β-Si<sub>3</sub>N<sub>4</sub>(0001) slab carrying 6.0 OH and 6.0 NH surface groups per nm², aniline adsorbed, 1.50 nm² supercell; HSE06-D3(BJ)//r2SCAN+rVV10 (remark: not checked against measurements; the slab has a lower form); molecular adsorption energy (negative if bound): -0.83 eV
a 5-layer stack of WSe2 in AbA BcB CaC AcA BaB stacking, sites lettered from the bottom, anions in capitals; HSE06 on r2SCAN+rVV10 geometries (remark: not checked against measurements); theoretical band gap: 1.6 eV
Rh(Me-amd)(CO)<sub>2</sub>/purge/HI/purge/H<sub>2</sub>/purge sequence for thermal ALD of Rh on Rh(111), doses: 10 Pa for 2 s then 100 Pa for 10 s then 100 Pa for 10 s, with 5 s purges, Me-amd: N,N'-dimethylacetamidinate; a mean-field microkinetic model on RPBE//rev-vdW-DF2 (worse than guessing on published processes) (remark: this model missed its lab check; the model has no sink for the precursor's carbon, so any that stays limits growth; self-limited growth; growth that counts as self-limited may still rise with the dose); net Rh growth per cycle (200 °C): 6.2 atoms/nm²; net Rh growth per cycle (300 °C): 3.4 atoms/nm²
clean ruthenium (0001) surface, MoCl5 adsorbed on a full inhibitor layer of acetylacetone (enol) (bound by Hacac → C5H7O2* + ½ H2; 2.5 per nm²), less one molecule per cell,, 1.57 nm² supercell; transition-state theory on r2SCAN+rVV10 (remark: not checked against measurements; with estimated vibrations); Arrhenius activation energy of molecular desorption (400 °C): 3.55 eV; log10 of the prefactor of molecular desorption in s⁻¹ (400 °C): 18.6; log10 of the rate constant of molecular desorption in s⁻¹ (250 °C): -15.6; log10 of the rate constant of molecular desorption in s⁻¹ (400 °C): -8.0; log10 of the rate constant of molecular desorption in s⁻¹ (550 °C): -3.2
amorphous OsAl, melt-quenched; PBEsol (remark: a learned potential made the glass); typical distance from Al to the nearest Al: 2.64 Å; typical distance from Al to the nearest Os: 2.51 Å; typical distance from Os to the nearest Os: 2.59 Å
clean copper (111) surface, reaction AlH3(NMe3) → AlH3* + NMe3* (AlH3(NMe3) = trihydrido(trimethylamine)aluminium), 0.88 nm² supercell; r2SCAN+rVV10 (remark: the saddle may be that of another motion); Al-N distance at the transition state (a bond that the reaction breaks): 3.49 Å; lower bound on the transition state's imaginary frequency: 62 cm-1
amorphous phase of InGaZnO<sub>4</sub> (3 K/ps quench), O atom (neighbours Ga at 1.79 Å (which has 3 O), In at 2.11 Å (5 O), In at 2.29 Å (5 O); 2.33 Å from the defect) at an O vacancy holding one H (charge +1; as H on metal; the missing O was bonded to 2 In, 1 Ga and 1 Zn; nearest metals Ga at 1.6 Å, Zn at 2.0 Å, In at 2.2 Å, In at 2.6 Å and Zn at 3.3 Å); LAK on r2SCAN geometries (remark: such values missed their lab check; a learned potential made the glass; the sign means little, as η is near 1); quadrupole coupling C_Q of ¹⁷O: -3.82 MHz; field-gradient asymmetry η: 0.99
clean molybdenum (110) surface, reaction Ru(EtCp)2 → Ru(EtCp)* + EtCp* (Ru(EtCp)2 = bis(ethylcyclopentadienyl)ruthenium) at a full inhibitor layer of butylphosphonic acid (bound by BuPO3H2 → PC4H10O3* + ½ H2; 5.9 per nm²), lateral cell area 1.54 nm², under 10 Pa of gas; transition-state theory on r2SCAN+rVV10 (remark: not checked against measurements; a structure isn't fully relaxed; a surface atom is drawn up, over an unknown barrier; from a constrained structure, not a true saddle; its electronic state is in doubt; the final products' energy is unknown; with estimated vibrations); log10 of the net rate per site in s⁻¹, ignoring competing reactions (150 °C): -106.0; log10 of the net rate per site in s⁻¹, ignoring competing reactions (250 °C): -86.0; log10 of the net rate per site in s⁻¹, ignoring competing reactions (350 °C): -72.4
amorphous In-Ga-Zn oxide (In:Ga:Zn = 4:2:3), In atom (bonded to 6 O at 2.14 to 2.37 Å), defect-free, quenched sample 1; r2SCAN with semicore states (remark: such values missed their lab check, which had only other elements; a learned potential made the glass); quadrupole coupling C_Q of ¹¹⁵In: 199 MHz
gaseous ZnCl(NSi2H6), name: chloro(disilylamido)zinc; binary-encounter-Bethe (BEB) theory on Hartree-Fock orbitals with an ωB97M-V threshold (remark: not checked against measurements); electron-impact ionization rate coefficient (Maxwellian electrons, kT = 2 eV): 2.9e-16 m³/s; electron-impact ionization rate coefficient (Maxwellian electrons, kT = 3 eV): 2.7e-15 m³/s; electron-impact ionization rate coefficient (Maxwellian electrons, kT = 5 eV): 1.9e-14 m³/s; electron-impact ionization rate coefficient (Maxwellian electrons, kT = 10 eV): 1e-13 m³/s
α-quartz SiO<sub>2</sub>, F–F defect pair (F<sub>i</sub>–F<sub>i</sub>), charge -1, spin 1/2, about C1 symmetry, nucleus: O with 2 Si at 1.63 to 1.75 Å, 2.25 Å from the atom with the most spin; PBEsol on HSE06 geometries (remark: this charge is never the stable one; HSE06, which gave the structure, may spread the hole too far); isotropic ¹⁷O hyperfine coupling a: -18.2 MHz; axial ¹⁷O hyperfine coupling b (A∥ = a + 2b): -54.3 MHz; quadrupole coupling eQVzz/h of ¹⁷O: 5.45 MHz; net spin on the atom (in its Voronoi cell): 0.345 electrons
single N-for-O substitution in an amorphous oxide with cation composition In:Ga:Zn = 1:4:1, where the host O atom was bonded to Zn at 1.96 and 1.98 Å, to Ga at 2.02 Å and to In at 2.17 Å; DD-PBE0 (remark: a learned potential made the glass; not checked against measurements, and a related check on crystals missed; a single hole may be bound too weakly; one site in one model); transition level below conduction band (0/-1): 1.85 eV; transition level above valence band (0/-1): 2.29 eV